Computed values

compound, space group, method, remark, result, measured
tetragonal CoAgGe, I4/mmm, DFT (r2SCAN), the magnetic order is undecided, max. atomic moment 1.51 Bohr magnetons; magnetic polarization J 0.00 T; abs(P(E_F)) 0.00 %; magnetic energy difference ΔE = E_other − E_FM (lowest-energy other order) -2 meV per magnetic atom, -
orthorhombic Fe7Al8, Cmmm, DFT (r2SCAN), -, max. atomic moment 2.32 Bohr magnetons; magnetic polarization J 0.08 T; abs(P(E_F)) 5 %, -
Cr2Hg2C, P-3m1, DFT (r2SCAN), -, max. atomic moment 2.18 Bohr magnetons; magnetic polarization J 0.00 T; abs(P(E_F)) 0.00 %; magnetic energy difference ΔE = E_other − E_FM (lowest-energy other order) -189 meV per magnetic atom, -
orthorhombic InRuO4, Cmmm, DFT (r2SCAN), -, max. atomic moment 1.53 Bohr magnetons; magnetic polarization J 0.00 T; magnetic energy difference ΔE = E_other − E_FM (lowest-energy other order) -37 meV per magnetic atom, -
cubic V3Ni, Pm-3n, DFT (r2SCAN), -, max. atomic moment 0.45 Bohr magnetons; magnetic polarization J 0.00 T; abs(P(E_F)) 0.00 %; magnetic energy difference ΔE = E_other − E_FM (lowest-energy other order) -7 meV per magnetic atom, -
tetragonal Ni2MnGa, I4/mmm, DFT (PBEsol), -, max. atomic moment 3.11 Bohr magnetons; magnetic polarization J 1.01 T; abs(P(E_F)) 23 %; magnetic energy difference ΔE = E_other − E_FM (lowest-energy other order) 91 meV per magnetic atom, "Ni2MnGa (Heusler, Fm-3m): saturation magnetisation 0.603 T (290 K); Ni2MnGa (L2_1, Fm-3m): ordered moment 2.74 μB (for Mn, extrapolated to 0 K, polarised neutron scattering)"
trigonal NiAl2ZrN4, P3m1, DFT (r2SCAN), the magnetic order is undecided, max. atomic moment 1.48 Bohr magnetons; magnetic polarization J 0.00 T; abs(P(E_F)) 100 %; magnetic energy difference ΔE = E_other − E_FM (lowest-energy other order) -27 meV per magnetic atom, -
Cu2RuO5, P1, DFT (r2SCAN), -, max. atomic moment 1.25 Bohr magnetons; magnetic polarization J 0.14 T; abs(P(E_F)) 41 %, -
tetragonal Mn2Ti3N5, P4/mmm, DFT (r2SCAN), -, max. atomic moment 3.35 Bohr magnetons; magnetic polarization J 0.21 T; abs(P(E_F)) 6 %; magnetic energy difference ΔE = E_other − E_FM (lowest-energy other order) -36 meV per magnetic atom, -
Nb2FeCo, Fm-3m, DFT (r2SCAN), -, max. atomic moment 1.89 Bohr magnetons; magnetic polarization J 0.60 T; abs(P(E_F)) 67 %; magnetic energy difference ΔE = E_other − E_FM (lowest-energy other order) 20 meV per magnetic atom, -
Mg3Ti2O6, C2/m, r2SCAN+U, -, max. atomic moment 0.65 Bohr magnetons; magnetic polarization J 0.00 T; magnetic energy difference ΔE = E_other − E_FM (lowest-energy other order) -28 meV per magnetic atom, -
triclinic Au3IrOF4, P-1, DFT (r2SCAN), -, max. atomic moment 0.30 Bohr magnetons; magnetic polarization J 0.00 T; abs(P(E_F)) 15 %, -